First-principles data

* YTiIr2Ga in I-4m2: DFT-r2SCAN imaginary part of the dielectric constant due to interband transitions at 3 eV 15, imaginary part of the dielectric constant due to interband transitions at 5 eV 9.7
* SrNi5Si2 in Immm, no. 71: DFT-r2SCAN imaginary part of the dielectric constant due to interband transitions at 3 eV 8.9, imaginary part of the dielectric constant due to interband transitions at 5 eV 5.0
* Co3Ni2 in R-3m, no. 166: DFT-r2SCAN imaginary part of the dielectric constant due to interband transitions at 3 eV 15, imaginary part of the dielectric constant due to interband transitions at 5 eV 4.0
* Sr2Ca2Ag15 in R-3m: DFT-r2SCAN imaginary part of the dielectric constant due to interband transitions at 0.5 eV 90, imaginary part of the dielectric constant due to interband transitions at 0.75 eV 51, imaginary part of the dielectric constant due to interband transitions at 1 eV 29, imaginary part of the dielectric constant due to interband transitions at 1.25 eV 19, imaginary part of the dielectric constant due to interband transitions at 1.5 eV 12, imaginary part of the dielectric constant due to interband transitions at 2 eV 5.8
* LaRh2Al3 in Cmcm, no. 63: DFT-r2SCAN imaginary part of the dielectric constant due to interband transitions at 3 eV 8.7, imaginary part of the dielectric constant due to interband transitions at 5 eV 7.9
* TiTaNi6 in P-6m2, no. 187: DFT-r2SCAN imaginary part of the dielectric constant due to interband transitions at 0.5 eV 14, imaginary part of the dielectric constant due to interband transitions at 0.75 eV 24, imaginary part of the dielectric constant due to interband transitions at 1 eV 24, imaginary part of the dielectric constant due to interband transitions at 1.25 eV 40, imaginary part of the dielectric constant due to interband transitions at 1.5 eV 46, imaginary part of the dielectric constant due to interband transitions at 2 eV 41
* Ca2Sn3 in P4/mbm: DFT-r2SCAN imaginary part of the dielectric constant due to interband transitions at 3 eV 14, imaginary part of the dielectric constant due to interband transitions at 5 eV 5.6
* Y2Rh3IrP4 in P-4m2, no. 115: DFT-r2SCAN imaginary part of the dielectric constant due to interband transitions at 0.5 eV 42, imaginary part of the dielectric constant due to interband transitions at 0.75 eV 26, imaginary part of the dielectric constant due to interband transitions at 1 eV 17, imaginary part of the dielectric constant due to interband transitions at 1.25 eV 18, imaginary part of the dielectric constant due to interband transitions at 1.5 eV 19, imaginary part of the dielectric constant due to interband transitions at 2 eV 16
* WFeRhPt in I-4m2, no. 119: DFT-r2SCAN imaginary part of the dielectric constant due to interband transitions at 3 eV 28, imaginary part of the dielectric constant due to interband transitions at 5 eV 9.9
* Ag2InGa3 in R-3m, no. 166: DFT-r2SCAN imaginary part of the dielectric constant due to interband transitions at 3 eV 9.7, imaginary part of the dielectric constant due to interband transitions at 5 eV 1.7
* YAuGe in P-62m, no. 189: DFT-r2SCAN imaginary part of the dielectric constant due to interband transitions at 3 eV 21, imaginary part of the dielectric constant due to interband transitions at 5 eV 7.0
* Sc3Au2Al in P4/mmm: DFT-r2SCAN imaginary part of the dielectric constant due to interband transitions at 3 eV 9.1, imaginary part of the dielectric constant due to interband transitions at 5 eV 7.2
* AgAsSe in Pnma, no. 62: r2SCAN+rVV10 imaginary part of the dielectric constant due to interband transitions at 0.5 eV 3.9, imaginary part of the dielectric constant due to interband transitions at 0.75 eV 3.9, imaginary part of the dielectric constant due to interband transitions at 1 eV 4.4, imaginary part of the dielectric constant due to interband transitions at 1.25 eV 5.8, imaginary part of the dielectric constant due to interband transitions at 1.5 eV 5.8, imaginary part of the dielectric constant due to interband transitions at 2 eV 6.3
* YbCoIn5 in P4/mmm, no. 123: DFT-r2SCAN imaginary part of the dielectric constant due to interband transitions at 3 eV 16, imaginary part of the dielectric constant due to interband transitions at 5 eV 5.9
* Nb3Mo in P4/mmm, no. 123: DFT-r2SCAN imaginary part of the dielectric constant due to interband transitions at 0.5 eV 48, imaginary part of the dielectric constant due to interband transitions at 0.75 eV 19, imaginary part of the dielectric constant due to interband transitions at 1 eV 16, imaginary part of the dielectric constant due to interband transitions at 1.25 eV 20, imaginary part of the dielectric constant due to interband transitions at 1.5 eV 22, imaginary part of the dielectric constant due to interband transitions at 2 eV 23
* La2RhAuGa in P21/m, no. 11: DFT-r2SCAN imaginary part of the dielectric constant due to interband transitions at 0.5 eV 74, imaginary part of the dielectric constant due to interband transitions at 0.75 eV 54, imaginary part of the dielectric constant due to interband transitions at 1 eV 34, imaginary part of the dielectric constant due to interband transitions at 1.25 eV 26, imaginary part of the dielectric constant due to interband transitions at 1.5 eV 21, imaginary part of the dielectric constant due to interband transitions at 2 eV 17
* TiNi5Al2 in I4/mmm, no. 139: DFT-r2SCAN imaginary part of the dielectric constant due to interband transitions at 3 eV 15, imaginary part of the dielectric constant due to interband transitions at 5 eV 8.9
* NiRu4Ir in Amm2, no. 38: DFT-r2SCAN imaginary part of the dielectric constant due to interband transitions at 0.5 eV 185, imaginary part of the dielectric constant due to interband transitions at 0.75 eV 111, imaginary part of the dielectric constant due to interband transitions at 1 eV 83, imaginary part of the dielectric constant due to interband transitions at 1.25 eV 61, imaginary part of the dielectric constant due to interband transitions at 1.5 eV 54, imaginary part of the dielectric constant due to interband transitions at 2 eV 49
* Ca3RhIn in Fmmm, no. 69: DFT-r2SCAN imaginary part of the dielectric constant due to interband transitions at 3 eV 5.8, imaginary part of the dielectric constant due to interband transitions at 5 eV 5.2
* Hf2ZrCo in P4/mmm, no. 123: DFT-r2SCAN imaginary part of the dielectric constant due to interband transitions at 0.5 eV 56, imaginary part of the dielectric constant due to interband transitions at 0.75 eV 55, imaginary part of the dielectric constant due to interband transitions at 1 eV 38, imaginary part of the dielectric constant due to interband transitions at 1.25 eV 34, imaginary part of the dielectric constant due to interband transitions at 1.5 eV 26, imaginary part of the dielectric constant due to interband transitions at 2 eV 21
* Zr3TiAl8 in R3m, no. 160: DFT-r2SCAN imaginary part of the dielectric constant due to interband transitions at 3 eV 17, imaginary part of the dielectric constant due to interband transitions at 5 eV 13
* TaPd2Cu2 in C2/m, no. 12: DFT-r2SCAN imaginary part of the dielectric constant due to interband transitions at 0.5 eV 16, imaginary part of the dielectric constant due to interband transitions at 0.75 eV 17, imaginary part of the dielectric constant due to interband transitions at 1 eV 31, imaginary part of the dielectric constant due to interband transitions at 1.25 eV 31, imaginary part of the dielectric constant due to interband transitions at 1.5 eV 35, imaginary part of the dielectric constant due to interband transitions at 2 eV 25
* Ca2RuCu3Ge4 in P-4m2, no. 115: DFT-r2SCAN imaginary part of the dielectric constant due to interband transitions at 3 eV 9.6, imaginary part of the dielectric constant due to interband transitions at 5 eV 8.8
* Mg2AgAu4In in R-3m, no. 166: DFT-r2SCAN imaginary part of the dielectric constant due to interband transitions at 0.5 eV 91, imaginary part of the dielectric constant due to interband transitions at 0.75 eV 50, imaginary part of the dielectric constant due to interband transitions at 1 eV 32, imaginary part of the dielectric constant due to interband transitions at 1.25 eV 20, imaginary part of the dielectric constant due to interband transitions at 1.5 eV 22, imaginary part of the dielectric constant due to interband transitions at 2 eV 20
* Sc2RuAl in P4/mmm: DFT-r2SCAN imaginary part of the dielectric constant due to interband transitions at 3 eV 16, imaginary part of the dielectric constant due to interband transitions at 5 eV 9.4
* NbMoRu in P4/nmm, no. 129: DFT-r2SCAN imaginary part of the dielectric constant due to interband transitions at 3 eV 25, imaginary part of the dielectric constant due to interband transitions at 5 eV 17
* SnAs in I4mm: r2SCAN+rVV10 imaginary part of the dielectric constant due to interband transitions at 0.5 eV 0.00, imaginary part of the dielectric constant due to interband transitions at 0.75 eV 0.00, imaginary part of the dielectric constant due to interband transitions at 1 eV 0.08, imaginary part of the dielectric constant due to interband transitions at 1.25 eV 2.0, imaginary part of the dielectric constant due to interband transitions at 1.5 eV 7.8, imaginary part of the dielectric constant due to interband transitions at 2 eV 30
* V2W in Fd-3m, no. 227: DFT-r2SCAN imaginary part of the dielectric constant due to interband transitions at 3 eV 20, imaginary part of the dielectric constant due to interband transitions at 5 eV 26
* Sc3ZrRu4 in R-3m, no. 166: DFT-r2SCAN imaginary part of the dielectric constant due to interband transitions at 0.5 eV 40, imaginary part of the dielectric constant due to interband transitions at 0.75 eV 18, imaginary part of the dielectric constant due to interband transitions at 1 eV 6.9, imaginary part of the dielectric constant due to interband transitions at 1.25 eV 4.5, imaginary part of the dielectric constant due to interband transitions at 1.5 eV 8.9, imaginary part of the dielectric constant due to interband transitions at 2 eV 14
* Ba2Mg6PdZn in Fm-3m, no. 225: DFT-r2SCAN imaginary part of the dielectric constant due to interband transitions at 3 eV 11, imaginary part of the dielectric constant due to interband transitions at 5 eV 2.4
* BaPdZnGa2 in I-4m2, no. 119: DFT-r2SCAN imaginary part of the dielectric constant due to interband transitions at 0.5 eV 47, imaginary part of the dielectric constant due to interband transitions at 0.75 eV 39, imaginary part of the dielectric constant due to interband transitions at 1 eV 30, imaginary part of the dielectric constant due to interband transitions at 1.25 eV 25, imaginary part of the dielectric constant due to interband transitions at 1.5 eV 27, imaginary part of the dielectric constant due to interband transitions at 2 eV 14
* Ca2IrInC in P4/mmm: DFT-r2SCAN imaginary part of the dielectric constant due to interband transitions at 0.5 eV 45, imaginary part of the dielectric constant due to interband transitions at 0.75 eV 41, imaginary part of the dielectric constant due to interband transitions at 1 eV 24, imaginary part of the dielectric constant due to interband transitions at 1.25 eV 20, imaginary part of the dielectric constant due to interband transitions at 1.5 eV 18, imaginary part of the dielectric constant due to interband transitions at 2 eV 16